| Formula | System | Theory | Remark | Log10 of the prefactor of the reaction from the adsorbed state in s⁻¹ (250 °C) | Log10 of the rate constant of the reaction from the adsorbed state in s⁻¹ (250 °C) |
|---|---|---|---|---|---|
| a-Si3N4 with an areal density of 4.3 per nm² for NH2 and 4.3 per nm² for NH | reaction [C5H9O2]* + HfCp(NMe2)3 → NMe2* + [C5H9O2]Hf(C5H5)(NMe2)2 (HfCp(NMe2)3 = (cyclopentadienyl)tris(dimethylamido)hafnium) at a full inhibitor layer of pivalic acid (bound by tBuCOOH + NH2* → C5H9O2* + NH3; 3.4 per nm²), less one molecule per cell,, lateral cell area 1.16 nm², under 10 Pa of gas | transition-state theory on r2SCAN+rVV10 | not checked against measurements; from a constrained structure, not a true saddle; its edge-sharing tetrahedra may be unusually reactive; one patch of a glass that a learned potential made; the slab has a lower form; with estimated vibrations | 11.0 | -31.5 |